Calculated properties

diffusion of the Si vacancy along the metastable form of the coincidence interface of Si-terminated NiSi2(111) with N-terminated TiN(111) (7:12 coincidence cell, rotation angle 10.9°, TiN strained by -2.8% and -2.8%) was studied in r2SCAN meta-GGA (remark: this method missed its lab check; an idealized interface; the clean interface may be only metastable), where its segregation energy of the defect from the NiSi2 lattice interior (negative = trapped at the boundary) equals -0.03 eV.